r²SCAN+rVV10 gives rhombohedral Sc2SiTe (R-3m) an atomic volume of 22.9 Å³/atom.
r²SCAN+U+rVV10 predicts that orthorhombic MnKBr3 (Pnma) has a formation enthalpy of -1.57 eV per atom.
r²SCAN predicts that the orthorhombic V2InO5 (100) surface (Cmcm) has a work function Φ of 4.16 eV.
GGA-PBEsol gives Ni2GaS3 (Cc) an elastic shear modulus of 20 GPa and an E-modulus of 57 GPa.
r²SCAN+rVV10 predicts that Ba2Ge2Te5 (Pna21) has an atomic volume of 34.3 Å³/atom.
r²SCAN gives tetragonal LaB2C2 (P4/mbm) a formation enthalpy of -0.53 eV per atom.
r²SCANh predicts that orthorhombic Tl3RbO5 (Pnma) has a magnetic moment per atom of 0.00 μB/atom.
phonons alone in r²SCAN, at 300 K gives trigonal Al2WV3C2 (P3m1) an electron MFP at 300 K from r²SCAN of 6.9 nm.
r²SCAN predicts that the (110) surface of cubic thallium iridate (Tl2Ir2O7) (Fd-3m) has a surface energy γ of 1.38 J/m^2.
Ziman's formula (on r²SCAN's electron-phonon coupling, with PBEsol's spin-orbit correction) gives rhombohedral Sc5GeTe4 (R-3m) (spin-orbit: if heavy) a r2SCAN phonon-limited temperature coefficient of resistivity α at 300 K with any correction for spin-orbit coupling of 0.361 % per K.
HSE predicts that monoclinic Mg2Ge2AsP3 (C2) has a theoretical minimum direct band gap of 2.03 eV, a crystallographic density Dx of 3.31 g/cm³ and an E_compound − E_competing phases of 9 meV atom⁻¹.
r²SCAN+U gives TiV2O6 (Pbcn) an atomic volume of 9.9 Å³/atom.